Formula & Space group & Functional & ⟨q_Bader⟩ (Ta) [e] & ⟨q_Bader⟩ (B) [e] \\
\hline
TaB2 & P6/mmm, No. 191 & DFT-r2SCAN & 1.53 & -0.76 \\